wurtzite AlN co-doped with Ca (16.7% of cation sites) and Ge (16.7% of cation sites), stress-free, one quasi-random Al32Ca8Ge8N48 cell by r2SCAN+rVV10 => average Z*<sub>Born</sub>(N) for directions perpendicular to c -2.60 e, mean Z*<sub>zz</sub> of N (z ∥ c) -2.69 e
M-phase (P21/c) ZrO<sub>2</sub> (110) film with 8 layers of metal ions and vacuum on both sides, 2×1 cell, bare by r2SCAN+rVV10 (remark: not checked against measurements) => average metal–oxygen bond distance for surface O bonded to 2 cations 1.99 Å, mean Bader charge q<sub>B</sub> of μ_2-O at the surface -1.25 e, average metal–oxygen bond distance for surface O bonded to 3 cations 2.12 Å, mean Bader charge q<sub>B</sub> of μ_3-O at the surface -1.32 e
Ti(NH)Cl<sub>4</sub>* → TiCl<sub>4</sub>* + NH* on N/Ti-terminated TiN(100) by harmonic transition-state theory on optB88-vdW//rev-vdW-DF2 (remark: the same calculation in rev-vdW-DF2 missed its lab check on barriers; the barrier may be too low, as DFT didn't follow the whole path) => lg(k<sub>fwd</sub>/s⁻¹) at 200 °C -8.5, lg(k<sub>fwd</sub>/s⁻¹) at 300 °C -4.8, lg(k<sub>fwd</sub>/s⁻¹) at 400 °C -2.2, log10 of the reverse rate coefficient in s⁻¹ per surface site at 300 °C, for unit coverages of the reacting species -2.5
gas-phase proton-transfer reaction SiCl<sub>4</sub> + HCOOH → SiCl<sub>3</sub>OCHO + HCl by transition-state theory with Eckart tunneling on ωB97M-V//ωB97X-D3(BJ) (remark: this method missed its lab check on rates) => log10 k at 100 °C (high-pressure limit, k in cm³ molecule⁻¹ s⁻¹) -25.5, log10 k at 200 °C (high-pressure limit, k in cm³ molecule⁻¹ s⁻¹) -23.2, log10 k at 300 °C (high-pressure limit, k in cm³ molecule⁻¹ s⁻¹) -21.7, log10 k at 400 °C (high-pressure limit, k in cm³ molecule⁻¹ s⁻¹) -20.6
free pair of neutral beryllium atoms, lowest electronic state found, spin-unrestricted by scalar-relativistic r2SCAN => N↑ − N↓ at 0.6 Å separation 2, N↑ − N↓ at 0.7 Å separation 2, N↑ − N↓ at 0.8 Å separation 2, N↑ − N↓ at 0.9 Å separation 2, N↑ − N↓ at 1 Å separation 2, N↑ − N↓ at 1.1 Å separation 2
InGaZnO4 in P2/m, Co on Ga's site, Ga and Zn ordered in rows, charge +1, spin 3/2, about Cs symmetry, nucleus: Ga with 5 O at 1.86 to 2.14 Å, 3.32 Å from the atom with the most spin, mean of 2 alike by DD-PBE0 on HSE06 geometries (remark: the ground state is unsure) => net unpaired spin inside the atomic Voronoi polyhedron 0.005 electrons
amorphous indium gallium zinc oxide with an atomic ratio of In:Ga:Zn = 1:1:2, O atom (neighbours Zn at 1.94 Å (which has 5 O), Zn at 1.97 Å (4 O), Zn at 2.12 Å (4 O), In at 2.14 Å (4 O); 3.42 Å from the defect) at an O vacancy holding two H (charge +1; as H2; the missing O was bonded to 2 In and 2 Zn; nearest metals In at 2.1 Å, Zn at 2.3 Å, In at 2.6 Å, Zn at 3.0 Å and Ga at 3.4 Å) by LAK on r2SCAN geometries (remark: not checked against measurements; a learned potential made the glass; it may ionize in a larger cell; this form is never the stable one in HSE06) => ¹⁷O isotropic hfcc -83.0 MHz, smallest-magnitude ¹⁷O A-tensor principal component -70.0 MHz, oxygen-17 principal hyperfine parameter A of intermediate magnitude -70.0 MHz, principal ¹⁷O HFCC (largest in magnitude) -110 MHz
copper (Cu) in Fm-3m, No. 225, cleavage along a (111) plane doped with Sb at Cu sites, 4.52 Sb per nm² or 1 per 4 primitive cells of the plane, neutral cell, cut between atomic planes 2.06 Å apart by r2SCAN => traction at a rigid opening displacement of 0.25 Å 12.6 GPa, traction at a rigid opening displacement of 0.45 Å 14.9 GPa, traction at a rigid opening displacement of 0.65 Å 14.1 GPa, traction at a rigid opening displacement of 0.9 Å 11.6 GPa, traction at a rigid opening displacement of 1.4 Å 6.50 GPa, traction at a rigid opening displacement of 2.2 Å 2.13 GPa
SiBCN (amorphous, 8 at% H, model formula Si<sub>28</sub>B<sub>24</sub>N<sub>54</sub>C<sub>8</sub>H<sub>10</sub>), reaction Si-C + H2O → Si-OH + H-C of one molecule with one Si-C bond, at one 1.9 Å bond picked as typical, with the attacked Si bonded to 2 N and 2 C, and the leaving C to 2 B and 2 Si at angles of 95°, 115° and 130° to the bond by r2SCAN+rVV10 (remark: the glass is a bond-switching model; this glass's gap and easiest reactions may be those of defects) => ΔE<sub>ZPE</sub> (free gas + empty glass → pre-reactive complex) 0.11 eV
SiH<sub>3</sub>OC(CH<sub>3</sub>)(CHC(CH<sub>3</sub>)(O))/Ir(211) by rev-vdW-DF2 (remark: a lower, chelated state may have been missed; some starts fell apart, so it may be short-lived) => smallest bond length between C of the adsorbate and Ir of the surface 2.10 Å, smallest bond length between O of the adsorbate and Ir of the surface 2.08 Å, longest carbon-carbon bond length in the adsorbate 1.51 Å, longest C–O bond in the adsorbed species 1.46 Å, adsorbate O–Si bond length 1.71 Å, longest Si–H bond in the adsorbed species 1.49 Å
HfO<sub>2</sub>:Ce (Pca2₁, Ce on 6.25% of cation sites), (001) film at -1% biaxial strain, one quasi-random Hf30Ce2O64 cell, single domain, axis 1 the long one and 3 along the polarization as counted from fluorite by r2SCAN+rVV10 => clamped-ion term e33^(0) 0.65 C/m2, ion-relaxation contribution to e33 -1.85 C/m2, elastic constant C33 without internal-strain relaxation 455 GPa
zirconium (Zr) in P6<sub>3</sub>/mmc, No. 194, Ni in solid solution by PBEsol on r2SCAN geometries (remark: the same calculation in r2SCAN missed its lab check on differences between solutes) => equilibrium activation enthalpy of vacancy-assisted diffusion, with its most stable site as the zero of energy 2.81 eV
amorphous indium zinc oxide with an atomic In:Zn ratio of 1:1, O atom (bonded to 3 In and 1 Zn; 3.69 Å from the defect) at an O vacancy (charge 0; the missing O was bonded to 2 In and 1 Zn; nearest metals Zn at 1.7 Å, In at 1.7 Å, In at 2.1 Å, In at 3.2 Å and In at 3.4 Å) by r2SCAN (remark: not checked against measurements; a learned potential made the glass; with the core hole its sign may differ) => initial-state O 1s core-level binding energy shift relative to the O average in the defect-free film -0.17 eV, O 1s BE shift (initial state only, same atom, defective minus pristine) 0.19 eV
the gas-phase dissociation SiPh(OMe)⁺ → SiPh + OCH3⁺ (rearranged) by ωB97M-V//ωB97X-D3(BJ) (remark: not checked against measurements) => dissociation energy at 0 K 4.14 eV
amorphous indium zinc oxide with an atomic In:Zn ratio of 1:2, O atom (bonded to 4 Zn; 2.90 Å from the defect) at an O vacancy (charge 0; the missing O was bonded to 1 In and 3 Zn; nearest metals In at 1.9 Å, Zn at 2.0 Å, Zn at 2.5 Å, Zn at 2.6 Å and Zn at 3.3 Å) by LAK on r2SCAN geometries (remark: such values missed their lab check; a learned potential made the glass; the structure isn't a minimum in HSE06; includes a lasting rearrangement of the glass; the sign means little, as η is near 1) => C_Q(¹⁷O) 1.94 MHz
rutile TiO2 with 1 Hf for Ti in 8 formula units, (001) film at +2% biaxial strain, space group C2, the ideal rutile cell's axes a ≤ b, single domain at 0 K and fixed strain by LDA (remark: the same calculation in r2SCAN+rVV10 missed its lab check; functionals disagree on how polar it is; the cell is polar, so this may be a frozen ferroelectric's response; undoped rutile TiO2 comes out much too soft) => lowest eigenvalue of ε(0) 191, median eigenvalue of the static permittivity tensor ε<sub>s</sub> 265, static relative permittivity ε<sub>r</sub> (maximum principal value) 385
dangling bond on an N atom bonded to three Al, near the Al<sub>2</sub>O<sub>3</sub>–Al<sub>0.25</sub>Ga<sub>0.75</sub>N(0001) interface, 1.1 Å into the Al0.25Ga0.75N from interface 2, the N face, (000-1), of Al0.25Ga0.75N against Al2O3, total charge +1, reaction: among the atoms of N-H + H on an anion, a step that breaks N-H, Al-O and O-H and forms N-H and O-H by HSE06 (remark: one path at one site in one model; not checked against measurements) => ΔE of the initial state vs. lone neutral DB, free H<sub>2</sub> and one hole at E<sub>VBM</sub>(Al<sub>0.25</sub>Ga<sub>0.75</sub>N) -5.16 eV, E<sub>final</sub> − [E(isolated DB⁰) + E(H<sub>2</sub>, gas) + E(h⁺ at Al<sub>0.25</sub>Ga<sub>0.75</sub>N VBM)] -4.22 eV
amorphous Al<sub>2</sub>O<sub>3</sub> surface with an OH density of 7.2 nm⁻², reaction GaMe3 → GaMe2* + Me* (GaMe3 = trimethylgallium), 1.11 nm² cell by r2SCAN+rVV10 (remark: one patch of a glass that a learned potential made; other bonds change too; the slab has a lower form) => Bader atomic charge of the Al atom taking part in the reaction, at the transition state 2.56 e, Bader atomic charge of the O atom taking part in the reaction, at the transition state -1.47 e, Bader atomic charge of the Ga atom taking part in the reaction, at the transition state 1.47 e, Bader atomic charge of the C atom taking part in the reaction, at the transition state -0.65 e
OH/NH-covered β-Si<sub>3</sub>N<sub>4</sub>(0001), with 6.0 OH nm⁻² and 6.0 NH nm⁻², reaction C3H9OSi* + H* → C3H10OSi at a full inhibitor layer of (dimethylamino)trimethylsilane (bound by SiMe3(NMe2) + H* → SiC3H9* + C2H7N; 2.0 per nm²), 1.50 nm² cell by rev-vdW-DF2//r2SCAN+rVV10 (remark: r2SCAN+rVV10 missed its lab check on layers' densities and losses; the product isn't quite the equation's; the slab has a lower form) => reaction energy to the separated products 4.04 eV
pair of neutral K and Sb atoms in vacuum, lowest electronic state found, classical scattering by the repulsive part of the potential, by centre-of-mass energy by scalar-relativistic PBE0 (remark: not checked against measurements) => cross section for momentum transfer at an energy of 100 eV 4.78 Å², cross section for momentum transfer at an energy of 300 eV 2.81 Å², cross section for momentum transfer at an energy of 1000 eV 1.42 Å², cross section for momentum transfer at an energy of 3000 eV 0.699 Å²
Cl/Si(100)-(2×1) with Cl-Si-Si-Cl dimers, etch step (*Si)2(*SiCl)SnCl + HCl(g) → (*Si)2SnCl2 + *SiHCl (HCl breaking the Sn-Si dimer bond; Sn in place of the reacting Si atom), 1.18 nm² cell by HSE06-D3(BJ)//r2SCAN+rVV10 (remark: its k-points omit Γ, so the gap may be too wide) => calculated E<sub>g</sub> of the thin slab before reaction, surface states included 1.92 eV, pre-reaction highest occupied energy level of the slab with respect to vacuum -6.58 eV, energy of the lowest unoccupied state of the initial slab, referenced to vacuum -4.66 eV, calculated thin-slab band gap including surface states at the transition state 1.82 eV, calculated HOMO–LUMO gap of the thin slab with the reaction products adsorbed, including surface states 1.88 eV
Ti_ads on Si-terminated C49-TiSi<sub>2</sub>(010), ideal cut, lowest-energy termination by r2SCAN (remark: this method missed its lab check on pure metals' adatoms; its lowest form is Si vacancy plus Ti on Si's site plus 2 × Si adatom; a lower path may exist; this ideal face wouldn't be stable in equilibrium) => relative saddle energy (path ⊥ [100], unreconstructed defect taken as zero) 0.22 eV
germanium (Ge), substitutional Al, charge -1, no free-carrier scattering, 1e20 defects/cm³, 300 K, relaxation-time approximation by r2SCAN + T-matrix and Boltzmann transport (remark: this method missed its lab check on dopants that give free carriers) => upper cutoff frequency for 50% of the cumulative phonon thermal conductivity 1.4 THz, phonon mean free path (MFP) at which cumulative κ reaches 50% of the total 440 nm
clean (-111) face of HfO<sub>2</sub> in the monoclinic phase, surface O atom (bonded to 3 Hf, and to Hf of the adsorbate; 0.4 Å below the adsorbate-free surface's top heavy atom) beside intact adsorbed Hf(NEtMe)4, coverage 0.76 per nm² by PBEsol ΔSCF on r2SCAN+rVV10 geometries (remark: its lab check passed, but had no case like this) => oxygen 1s ionisation energy referred to the adsorbate-free surface's vacuum level after calibration against a single measured line 535.40 eV, O 1s BE shift from the substrate signal -0.25 eV
wurtzite ZnO co-doped with Li (25% of cation sites) and In (25% of cation sites), stress-free, one quasi-random Zn24Li12In12O48 cell by LDA (remark: the same calculation in r2SCAN+rVV10 missed its lab check; the gap is narrow, which makes responses unsure) => in-plane optical dielectric constant (perpendicular to c) 4.98, out-of-plane optical dielectric constant (parallel to c) 5.14
amorphous WO<sub>3</sub> (a proxy for native W oxide) versus amorphous HfO<sub>2</sub> at OH surface densities of 4.1 and 6.7 nm⁻² respectively, initial uptake of MoO2Cl2 after the inhibitor acetylacetone (enol) (100 Pa; a full layer wherever it stays), precursor at 10 Pa by transition-state theory on optB88-vdW//r2SCAN+rVV10 (no better than guessing on published processes) (remark: r2SCAN+rVV10 missed its lab check on sticking probabilities; first steps on ideal surfaces, not a film's selectivity; one patch of a glass that a learned potential made; the limits are for a further step that takes 1 s or no time; this approach missed its lab check on selectivity; uptake on HfO2 is rough; uptake on oxidised W is rough) => lower-bound log₁₀ uptake-rate ratio, oxidised W/HfO<sub>2</sub>, at 250 °C 5.0, upper limit of lg(R_W,ox/R_HfO<sub>2</sub>) at T = 250 °C 6.8
amorphous In-Zn oxide (In:Zn = 1:5), O atom (bonded to 3 In and 1 Zn; 2.77 Å from the defect) at an O vacancy (charge +2; the missing O was bonded to 3 In and 2 Zn; nearest metals In at 2.5 Å, In at 2.5 Å, Zn at 2.5 Å, In at 2.6 Å and Zn at 2.7 Å) by LAK on r2SCAN geometries (remark: such values missed their lab check; a learned potential made the glass) => C_Q(¹⁷O) 4.39 MHz
decomposition of adsorbed SiHI<sub>3</sub> to adsorbed SiHI<sub>2</sub> and adsorbed I on the silicon-terminated (10-11) face of hexagonal MoSi<sub>2</sub> by harmonic transition-state theory on optB88-vdW//rev-vdW-DF2 (remark: the same calculation in rev-vdW-DF2 missed its lab check on barriers; the surface itself rearranges; an adsorbate has partly split; the saddle is mainly another motion than the bond's breaking; further bonds break past the saddle) => log10 of the reverse rate coefficient in s⁻¹ per surface site at 300 °C, for unit coverages of the reacting species 0.0
nickel monoaluminide (NiAl) in Pm-3m, No. 221, freestanding NW (wire axis ∥ [100], D = 0.79 nm), 12 atoms per repeat, as Al6Ni6 by RPBE on rescaled r2SCAN geometries (remark: functionals differ widely on its moments; its moments gain little, and may vanish with more k-points) => Fermi-level DOS per atom 0.676 states/(eV atom)
the gas-phase dissociative electron attachment e⁻ + SiMe2F2 → SiMe2F⁻ + F by B2GP-PLYP-D3(BJ)//ωB97X-D3(BJ) (remark: not checked against measurements) => thermochemical threshold E<sub>th</sub>(0 K) 5.90 eV
gas-phase reaction Ru(C2H5)Cp(CO)2 + HOSiH2OSiH2OH → Ru(OSiH2OSiH2OH)Cp(CO)2 + C2H6, second reactant: a molecular model of a pair of neighbouring silanols; surface modeled: silica by r2SCAN-D4//ωB97X-D3(BJ) (remark: not checked against measurements; a proton relay through the neighboring OH wasn't searched, and can be far lower; a lower saddle may exist) => enthalpy change at 298 K from the separated reactants to the singlet activated complex of step 1 of 2 109.5 kJ mol⁻¹
4H-SiC(000-1) with single-bilayer steps and hydrogen passivation everywhere but the reaction site, reaction SiH3* → SiH2* + H* (decomposition of an adsorbed fragment; the group's H moves to a surface Si atom that is two bonds from its site) at two neighbouring atoms of a step's edge (Si-SiH3 and bare Si), 2.62 nm² cell by r2SCAN+rVV10 => Bader atomic charge Q(H) of the reacting atom in the transition-state structure -0.49 e